Al₂Pt₈Nb (C2/m)
functional: r2SCAN meta-GGA
nearest-neighbour Pt–Al distance: 2.55 Å
nearest-neighbour Nb–Pt distance: 2.69 Å